orthorhombic Zr3GaO (Cmcm, #63) / r²SCAN / mean atomic volume 16.9 A^3/atom
Heusler Au2ZrIn (Fm-3m, #225), (3 3 1) surface plane / r²SCAN / workfunction 4.55 eV
orthorhombic Th5Ge4Se (Immm, #71), (0 1 0) surface plane / RPBE / Ead of N using RPBE -0.90 eV
orthorhombic Dy2BiFeO7 (Imma, #74) / r²SCAN+U / shear modulus of elasticity 91 GPa / Young's modulus of elasticity 233 GPa
RbLa2Se3 (P63/mmc) / r²SCAN / B0 43 GPa
triclinic CoB12S11O54 (P1, #1) / r²SCAN+rVV10 / ρ_calc 2.85 g/cm^3 / E_hull (compound itself excluded from the hull) 44 meV atom⁻¹ / cohesive energy Ec 5.16 eV per atom
orthorhombic TiPtSi (Pnma, #62), (2 1 0) surface plane / RPBE (remark: on (210), O next to Ti, H to Pt and Ti) / dissociation barrier of adsorbed H2O (RPBE) 0.57 eV / transition-state energy ETS for dissociative adsorption of H2O with the RPBE functional -0.12 eV / dissociative chemisorption energy of H2O with fragments on neighbouring sites at the RPBE level -1.28 eV
monoclinic Na2Cu2ThTe4 (C2/m, #12), neutral vacancy on the copper sublattice (V(Cu)) / r²SCAN / vacancy-induced Δμ_tot 0.00 μB
tetragonal Zr3GeO8 (I-42m, #121), non-spin-polarized / r²SCAN / ρ_calc 5.96 g/cm^3 / cohesive energy Ec 6.89 eV per atom
monoclinic Zr2Nb2C3 (C2/m, #12) / r²SCAN / mean atomic volume 13.8 A^3/atom
Ag2ZnSiTe4 (I-4) / an optimally tuned hybrid (PBE-based) / tuned percentage of short-range HF exchange 31.8 % / spread of the Wannier function used for tuning 3.19 Å²
tetragonal AgIn3Sb2Te2 (P-4m2, #115) / r²SCAN / ρ_calc 5.69 g/cm^3 / E_hull (compound itself excluded from the hull) 7 meV atom⁻¹ / cohesive energy Ec 2.77 eV per atom
orthorhombic CaPdAs (Pnma, #62) / r²SCAN / mean atomic volume 19.7 A^3/atom
orthorhombic MoIr2 (Pnma, #62) / r²SCAN / ρ_calc 18.30 g/cm^3 / E_hull (compound itself excluded from the hull) -8 meV atom⁻¹ / cohesive energy Ec 6.99 eV per atom / electronic density of states at the Fermi level N(EF) 0.39 per eV per atom
orthorhombic NGO (Pnma, #62) / DD-r²SCANH (remark: 4f levels left out) / computed energy gap 6.62 eV [experimental value: band gap 3.8 eV (single crystal)]
zircon-type thulium vanadate / r²SCAN / ρ_calc 6.14 g/cm^3 / E_hull (compound itself excluded from the hull) -149 meV atom⁻¹
Ta3VO8 (Cm) / r²SCAN / maximum local magnetic moment 1.86 μB / magnetization 0.00 T / absolute spin polarisation at the Fermi level 0.00 % / energy by which FM order is favored over the best competing order -20 meV per magnetic atom
monoclinic CuMnO2 / r²SCAN+rVV10 / magnetic moment 0.00 Bohr magnetons per atom
monoclinic Sb2O2(SO4) (C2/c, #15), start: r²SCAN / GW (G₀W₀@r²SCAN) / computed energy gap 5.48 eV
orthorhombic Na2MgBr4 (Pbam, #55) / HSE / computed smallest direct band-gap energy Eg,dir 5.17 eV
Ruddlesden-Popper Ba2ZrS4, neutral vacancy on the sulfur sublattice (V(S)), sulfur chemical potential at its upper limit / r²SCAN+rVV10 / defect formation enthalpy ΔHf 1.52 eV
Zr3NbC4 (R-3m), neutral C vacancy, C-rich / r²SCAN / defect formation enthalpy ΔHf 0.52 eV
monoclinic SbC2N2H5F6 (P21/c, #14) / r²SCAN+rVV10 / magnetic moment 0.00 Bohr magnetons per atom
orthorhombic MgFeIr (Imma, #74) / r²SCAN / maximum local magnetic moment 3.06 μB / magnetization 0.00 T / absolute spin polarisation at the Fermi level 0.00 % / energy by which FM order is favored over the best competing order -106 meV per magnetic atom